Calculations on Au3AsS3 (R3m) with GGA-PBE (remark: doubtful: it includes the strain energy of another functional's geometry) yield an energy of formation of 0.3 eV/atom.
Calculations on Ca2TiTaO6 (P4/mmm) with LAK (remark: doubtful: it includes the strain energy of another functional's geometry) yield an energy of formation of -3.3 eV/atom.
Calculations on NaBiZr<sub>2</sub>O<sub>6</sub> (#99) with r²SCAN yield an energy of formation of -2.8 eV/atom.
With SevenNet-0 (machine-learned potential), we obtain for RuPd (#123) (remark: doubtful: it relaxed to a cell whose proportions differ from the given one's by over 8%) an energy of formation of 0.2 eV/atom.
Calculations on AuCuSn<sub>2</sub> (#156) with GGA-PBE yield an energy of formation of -0.1 eV/atom.
Calculations on CuBiCl<sub>4</sub> (#12) with DFT-LDA (remark: doubtful: it includes the strain energy of another functional's geometry) yield an energy of formation of -0.9 eV/atom.
Calculations on Mg<sub>2</sub>ScPO<sub>2</sub> (#139) with SevenNet-l3i5 (machine-learned potential) yield an energy of formation of -2.1 eV/atom.
Calculations on MnFePt (#107) with GGA-PBE yield an energy of formation of -0.1 eV/atom.
Calculations on ScB3N4 (Imm2) with PET-MAD-S 1.6 (machine-learned potential) (remark: doubtful: it includes the strain energy of another functional's geometry) yield an energy of formation of -0.6 eV/atom.
With GGA-PBE, we obtain for HfSi<sub>4</sub>C<sub>5</sub> (#156) (remark: doubtful: it includes the strain energy of another functional's geometry) an energy of formation of -0.1 eV/atom.
Calculations on RhCo (#187) with GGA-PBE yield an energy of formation of 0.0 eV/atom.
With GGA-PBE, we obtain for Tm<sub>3</sub>CoGe<sub>3</sub> (#63) an energy of formation of -0.7 eV/atom.
With PBE+D3(BJ), we obtain for Sn<sub>4</sub>SSe<sub>7</sub> (#156) an energy of formation of -0.2 eV/atom.
Calculations on AlB7As8 (Imm2) with PBE+D3(BJ) yield an energy of formation of 0.5 eV/atom.
Calculations on MnNiZn2Te4 (Pmm2) with PET-OMat-S (machine-learned potential) yield an energy of formation of -0.2 eV/atom.
With revTPSS, we obtain for CsCu<sub>2</sub>I<sub>3</sub> (#63) (remark: doubtful: it includes the strain energy of another functional's geometry) an energy of formation of -0.7 eV/atom.